MS1 run on RhPt (P4/nmm) finished: theoretical band gap = 0.00 eV